Simulation summary

Ir6CrTi [P-6m2], neutral Cr-on-Ir antisite (CrIr) (site 1 of 2), 24 atoms/cell by hybrid DFT (HSE06) (remark: doubtful: the cells may be in different spin or electronic states, so their differences needn't come from the stated change) -> N(E) within ~0.4 eV of EF 0.538 states/eV per atom, net spin magnetization integrated over the cell 7.636 μ_B